Simulation summary

When body-centered cubic Al is calculated with LDA (VWN) (remark: doubtful), the mean magnitude of the group velocity on the Fermi surface is 16.27 10⁵ m/s.

When SrPbZr2O6 in I-42m is calculated with mBJ (remark: doubtful), the hole effective mass (harmonic mean over directions) is 1.562 mₑ.